DFT results

Be4As2Te in P4_2/nmc by diffusion Monte Carlo on cohesion (with LDA's fixed nodes, against r2SCAN+rVV10) → diffusion Monte Carlo correction to the cohesive energy -0.34 eV/atom
calcite-type ScBO3 in R-3c by diffusion Monte Carlo on cohesion (with LDA's fixed nodes, against r2SCAN) → diffusion Monte Carlo correction to the cohesive energy -0.03 eV/atom
Be4AlHC2O in P6_3mc by diffusion Monte Carlo on cohesion (with LDA's fixed nodes, against r2SCAN) → diffusion Monte Carlo correction to the cohesive energy -0.20 eV/atom
TeF4 in P41 by diffusion Monte Carlo on cohesion (with LDA's fixed nodes, against r2SCAN+rVV10) → diffusion Monte Carlo correction to the cohesive energy -0.22 eV/atom